First-principles data

DFT-PBEsol predicts that V2Mo2Ge3Si5 (Amm2) has a density of states within about 0.4 eV of the Fermi level of 0.353 states/eV per atom.